Simulation summary

With r²SCAN, we obtain for YMn4Si2 in P42/mnm an average spin moment ms per Mn site including the moments it induces of 3.41 μB.

With r²SCAN, we obtain for monoclinic CsMnSe2 in C2/c (remark: With all its spins parallel, the crystal lies 87 meV per spin above this order in r2SCAN+rVV10, which is far less than in the model. So its spins don't follow the model, and none of these values can be relied on) an average spin moment ms per Mn site including the moments it induces of 3.73 μB.

With r2SCAN+U+rVV10, we obtain for monoclinic C4H6Mn2O6 in P21/c an average spin moment ms per Mn site including the moments it induces of 5 μB.

Calculations on trigonal NiHfCl6 in P-31c with r2SCAN+U+rVV10 yield an average spin moment ms per Ni site including the moments it induces of 2 μB.

Calculations on tetragonal Cs2AuF4 in P4/mmm with r²SCAN yield an average spin moment ms per Au site including the moments it induces of 1 μB.

Calculations on triclinic Tl2Ni(H2P2O7)2·2H2O in P-1 with r2SCAN+U+rVV10 yield an average spin moment ms per Ni site including the moments it induces of 2 μB.

With r²SCAN, we obtain for Sr3MnTiO7 in I4mm an average spin moment ms per Mn site including the moments it induces of 2.95 μB.

Calculations on Sc2Mg3Co2 in Cmmm with r²SCAN yield an average spin moment ms per Co site including the moments it induces of 0.79 μB.